Simulation summary

Calculations on orthorhombic LiO4Tl2V [Cmc21] with r2SCAN shifted to the HSE06 gap yield a static refractive index n(0) of 2.16, an ε_inf of 4.67, a refractive index at a wavelength of 589 nm of 2.25, a zero-frequency electronic birefringence Δn(0) of 0.043, a birefringence at 589 nm of 0.048 and a Vd of 18. Calculations on triclinic LiSe2Si [P-1] with r2SCAN meta-GGA yield a minimum Si–Se interatomic distance of 2.21 angstrom and a minimum Li–Se interatomic distance of 2.72 angstrom. Calculations on monoclinic Cr2O8RbRh [C2/m] with r2SCAN meta-GGA yield a ΔHf of -1.7 eV per atom. Calculations on tetragonal HfNiPdZn [I-4m2] with r2SCAN meta-GGA yield a Vzz at the Zn nucleus of -0.08 ×10²¹ V/m², an electric field gradient asymmetry η at the zinc nucleus of 0.00, a modulus of the zinc nuclear quadrupole coupling e²Qq/h of 0.223 MHz and a highest nuclear quadrupole resonance frequency of zinc of 0.067 MHz. Calculations on triclinic C15H16BrNO5 [P-1] with r2SCAN+rVV10 shifted to the HSE06 gap yield a RI at 589 nm (vibration direction 21° from a) of 1.59, a n (λ = 589 nm, E at 35° to b) of 1.77 and a refractive index at 14° from [001] at a wavelength of 589 nm of 1.86. Calculations on rhombohedral Ag3Ga6Zn2 [R-3m] with r2SCAN meta-GGA yield a PDOS(EF) of silver 4d orbitals per eV per atom of Ag of 0.065, a PDOS(EF) of zinc 3d orbitals per eV per atom of Zn of 0.010, a PDOS(EF) of gallium 4s orbitals per eV per atom of Ga of 0.10 and a PDOS(EF) of gallium 4p orbitals per eV per atom of Ga of 0.32. Calculations on monoclinic Ge4V3Zr2 [P21/c] with r2SCAN meta-GGA yield a N(EF) of 0.49 per eV per atom. Calculations on triclinic CuC2O2N2H10Cl2 [P-1] with r2SCAN+rVV10 shifted to the HSE06 gap yield a static refractive index n(0) of 1.70, an ε_inf of 2.89, a refractive index at a wavelength of 589 nm of 1.73, a zero-frequency electronic birefringence Δn(0) of 0.148, a birefringence at 589 nm of 0.176 and a Vd of 29. With r2SCAN meta-GGA, we obtain for orthorhombic In2LaSn2 [Cmcm] a real part ε1 of the complex permittivity for 633 nm light of -20 and an ε″(633 nm) of 23. With HSE06 hybrid DFT, we obtain for tetragonal Au2F12Ra [P-4m2] a computed Eg^dir of 4.03 eV, a computed energy gap including spin-orbit interaction of 3.95 eV and a computed lowest direct bandgap including spin-orbit interaction of 3.95 eV. Calculations on C4H5N5O4 [Pc] with r2SCAN+rVV10 yield an effective mass of electrons of 5.00 m_0. Calculations on triclinic F8O5Sb6 [P1] with r2SCAN+rVV10 yield an effective mass of electrons of 2.30 m_0. With r2SCAN meta-GGA, we obtain for orthorhombic CdPt3 [Cmmm] a real part ε1 of the complex permittivity for 633 nm light of -12 and an ε″(633 nm) of 19. Calculations on hexagonal PtSbSr [P-6m2] with r2SCAN+rVV10 yield a ΔHf of -1.1 eV per atom. Calculations on Cs2CeTb2Se6 [C2/m] with r2SCAN+rVV10 yield a volume of 35 A^3/atom. With r2SCAN meta-GGA, we obtain for hexagonal CoMoP [P-62m] a Co magnetic moment of 0.23 μB. With r2SCAN meta-GGA, we obtain for trigonal AgCsF6Tc [P-31c] an occupation n_2p per F atom of 5.6 and an occupied F 2p band center relative to the valence band maximum of -4.13 eV. With r2SCAN meta-GGA, we obtain for trigonal MgO6TeTi [P-31c] a bulk modulus B0 of 130 GPa. With r2SCAN meta-GGA, we obtain for tetragonal NbPdTi [P4/nmm] a volume of 16 A^3/atom. Calculations on tetragonal NbRuTaV [P4mm] with r2SCAN meta-GGA yield an imaginary part of the interband dielectric function at 3 eV of 22 and an imaginary part of the interband dielectric function at 5 eV of 17. Calculations on orthorhombic Co3Ni6S8 [Imm2] with r2SCAN meta-GGA yield a PDOS(EF) of nickel 3d orbitals per eV per atom of Ni of 0.77, a PDOS(EF) of cobalt 3d orbitals per eV per atom of Co of 0.77 and a PDOS(EF) of sulfur 3p orbitals per eV per atom of S of 0.40. Calculations on Na14Zn2S9 [P-3] with r2SCAN meta-GGA yield an effective mass of electrons of 0.31 m_0. With r2SCAN meta-GGA, we obtain for La2HfRh3As4 [P-4m2] an occupation n_4d per Rh atom of 8.3, a centre of gravity of the occupied Rh 4d states with respect to the Fermi energy of -2.77 eV, an occupation n_4s per As atom of 1.5, a centre of gravity of the occupied As 4s states with respect to the Fermi energy of -11.81 eV, an occupation n_4p per As atom of 3.5 and a centre of gravity of the occupied As 4p states with respect to the Fermi energy of -4.07 eV. With r2SCAN+rVV10 shifted to the HSE06 gap, we obtain for RbGe2Cl5 [Cmcm] a direct absorption onset at α = 1 μm⁻¹ of 2.88 eV, a computed optical absorption onset relative to Eg of 0.03 eV, a direct absorption onset at α = 10 μm⁻¹ of 2.93 eV, a direct absorption coefficient at 589 nm of 0.00 per μm and a theoretical maximum power conversion efficiency of a 0.5 μm thick solar cell from direct absorption of 6.0 %. Calculations on Ca2LaAg2 [P4/mbm] with r2SCAN meta-GGA yield a N(EF) of 0.65 per eV per atom. Calculations on orthorhombic F4NdRb [Pnma] with r2SCAN meta-GGA yield a volume of 16 A^3/atom. With r2SCAN+U, we obtain for tetragonal Cr4F12W [I4/mmm] a ΔHf of -2.6 eV per atom. With r2SCAN meta-GGA, we obtain for orthorhombic ScTi [Pmmn] a computed band gap of 0.0 eV. Calculations on tetragonal GeS3Y4 [I4/mmm] with r2SCAN meta-GGA yield a PDOS(EF) of yttrium 4d orbitals per eV per atom of Y of 0.49, a PDOS(EF) of germanium 4s orbitals per eV per atom of Ge of 0.003, a PDOS(EF) of germanium 4p orbitals per eV per atom of Ge of 0.16 and a PDOS(EF) of sulfur 3p orbitals per eV per atom of S of 0.058. With r2SCAN meta-GGA, we obtain for orthorhombic SnZn2 [Imm2] a computed band gap of 0.0 eV. With r2SCAN meta-GGA, we obtain for orthorhombic Ca3Si4Y3 [Amm2] a number of electrons outside the atoms per formula unit of 0.51. Calculations on monoclinic GeMnOTe [P21/m] with r2SCAN meta-GGA yield a Vzz at the Mn nucleus of -0.88 ×10²¹ V/m², an electric field gradient asymmetry η at the manganese nucleus of 0.23, a modulus of the manganese nuclear quadrupole coupling e²Qq/h of 7.01 MHz, a highest nuclear quadrupole resonance frequency of manganese of 2.08 MHz, a Vzz at the Ge nucleus of -20.8 ×10²¹ V/m² and an electric field gradient asymmetry η at the germanium nucleus of 0.32.